DFT results

At the r²SCAN+rVV10//rev-vdW-DF2 level, the splitting of surface-bound AlH(CH$_3$)$_2$ into surface-bound Al(CH$_3$)$_2$ and H on the Al/Rh-terminated (110) face of RhAl already carrying 15.8 adsorbed rhodium atoms per square nanometer (surface cell area 1.01 nm²) (remark: this method puts whole depositions too far uphill; a bond is so stretched that an adsorbate may be little more than its pieces; a pose with a barely broken bond is lower; an adsorbed state may be short-lived; it may split as it lands) shows a reaction energy with each species adsorbed separately of 0.14 eV.
At the B2GP-PLYP-D3(BJ)//ωB97X-D3(BJ) level, the gas-phase ion-pair formation e⁻ + GaMe2(iPr-amd) → GaMe(iPr-amd)⁺ + CH3⁻ + e⁻ (iPr-amd: N,N'-diisopropylacetamidinato) (remark: not checked against measurements) shows a thermochemical threshold E$_{th}$(0 K) of 8.29 eV.
According to HSE06 on r²SCAN geometries, an In atom (bonded to 6 O; 3.56 Å from the defect) at interstitial H (charge +1; as a hydroxyl; nearest metals Zn at 2.5 Å, In at 2.7 Å, In at 2.8 Å, In at 2.8 Å and In at 3.4 Å) in amorphous In-Ga-Zn oxide (In:Ga:Zn = 10:1:1) (remark: such values missed their lab check, which had only other elements; a learned potential made the glass) has a ¹¹⁵In quadrupolar coupling constant C_Q of 253 MHz.
At the r²SCAN on HSE06 geometries level, the Fe–Hf complex (Fe$_{\mathrm{Ga}}$–Hf$_{\mathrm{Ga}}$) in beta-gallium oxide (C2/m) (charge +1, spin 5/2, on the Ga site with 6 O at a mean 2.00 Å and the Ga site with 6 O at a mean 2.00 Å, about C1 symmetry, nucleus: O with 2 Ga at 1.84 Å and 1 Fe at 1.96 Å, 1.96 Å from the atom with the most spin) (remark: in a test radical the isotropic part was over 25% off the all-electron value) shows a Fermi contact hyperfine coupling a$_{iso}$ of ¹⁷O of -17.9 MHz and a ¹⁷O dipolar hyperfine coupling T (A∥ = a$_{iso}$ + 2T) of -1.72 MHz.